With HSE06@PBE, we obtain for Ge2Sb2Se5 (P-3m1) a computed band gap of 0.45 eV.